DFT results

Formula; Case; Functional; Remark; Result
dissociation of adsorbed CH3C(CH2)CH2 into adsorbed trimethylenemethane and H on Ru(0001); tmm: trimethylenemethane; harmonic transition-state theory on RPBE//rev-vdW-DF2; -; "log10 of the forward rate constant in s⁻¹ at 200 °C 9.9; log10 of the forward rate constant in s⁻¹ at 300 °C 10.5; log10 of the forward rate constant in s⁻¹ at 400 °C 11.0; log10(k_rev/s⁻¹) at 300 °C, per site at unit coverages 6.6"
ring cleavage of surface-bound cyclo[CCCHCHCH] to give the open-chain species CCHCHCHC* on Mo(110); -; harmonic transition-state theory on optB88-vdW//rev-vdW-DF2; the same calculation in rev-vdW-DF2 missed its lab check on barriers; "log10 of the forward rate constant in s⁻¹ at 200 °C 4.9; log10 of the forward rate constant in s⁻¹ at 300 °C 6.3; log10 of the forward rate constant in s⁻¹ at 400 °C 7.4; log10 kb(300 °C) in s⁻¹, backward reaction 1.5"